DFT results

At the r2SCAN+D3(BJ)-ATM level, a (010)-oriented Ga5AlP4As2 surface (space group Cm, #8) (film thickness 17.5 Å) (remark: doubtful: it includes the strain energy of another functional's geometry) shows a surface energy σ of 0.91 J/m^2.

At the HSE level, a (11-20)-oriented Y2PtTe surface (space group R-3m, #166) (film thickness 10.2 Å) (remark: doubtful: it includes the strain energy of another functional's geometry) shows a surface energy σ of 0.94 J/m^2.

At the SevenNet-0 (machine-learned potential) level, a (100)-oriented EuPdGe3 surface (space group I4mm, #107) (film thickness 8.9 Å) shows a surface energy σ of 0.54 J/m^2.

According to r2SCAN+SOC, a (11-20)-oriented InGa4PSb4 surface (space group R3m, #160) (film thickness 6.4 Å) (remark: doubtful: it includes the strain energy of another functional's geometry) has a surface energy σ of 0.51 J/m^2.

At the r2SCAN+SOC level, a (10-10)-oriented La3RhAg2In3 surface (space group P-62m, #189) (film thickness 19.5 Å) (remark: doubtful: it includes the strain energy of another functional's geometry) shows a surface energy σ of 0.86 J/m^2.

At the MACE-MPA-0+D3(BJ) (machine-learned potential) level, the (010) surface of LiTaO3 (space group Cmcm) (3.8 Å film) shows a surface energy σ of 2.99 J/m^2.

According to HISS+SOC, a (110)-oriented Ca5Ag surface (space group P4/mmm, #123) (film thickness 10.7 Å) (remark: doubtful: it includes the strain energy of another functional's geometry) has a surface energy σ of 0.49 J/m^2.

At the r2SCAN+rVV10 level, a (001)-oriented Ni2SeTe2 surface (space group P-1, #2) (film thickness 19.9 Å) (remark: doubtful: it includes the strain energy of another functional's geometry) shows a surface energy σ of 0.40 J/m^2.

According to AM05, a (10-11)-oriented hexagonal GeO2 surface (film thickness 6.9 Å) (remark: doubtful: it includes the strain energy of another functional's geometry) has a surface energy σ of 1.07 J/m^2.

At the SevenNet-l3i5 (machine-learned potential) level, a (101)-oriented W4Rh5Zn surface (space group P4/mmm, #123) (film thickness 10.9 Å) shows a surface energy σ of 2.28 J/m^2.

At the r²SCAN level, the (001) surface of AlP (space group P42/mnm) (7.8 Å film) shows a surface energy σ of 0.95 J/m^2.

According to GGA-PBEsol, the (10-10) surface of SrCaGe (space group P-62m) (6.9 Å film) has a surface energy σ of 0.74 J/m^2.

At the r2SCAN+rVV10 level, a (11-20)-oriented KMnVF6 surface (space group P312, #149) (film thickness 5.5 Å) (remark: doubtful: it includes the strain energy of another functional's geometry) shows a surface energy σ of 0.51 J/m^2.

According to HSE, the (100) surface of Sc4IrBi2 (space group I4/mcm) (11.0 Å film) (remark: doubtful: it includes the strain energy of another functional's geometry) has a surface energy σ of 1.10 J/m^2.

According to r²SCAN, a (010)-oriented MgCdSeTe surface (space group Cc, #9) (film thickness 8.8 Å) has a surface energy σ of 0.35 J/m^2.

At the GGA-PBEsol level, a (110)-oriented TiW8 surface (space group I4/mmm, #139) (film thickness 13.4 Å) shows a surface energy σ of 3.47 J/m^2.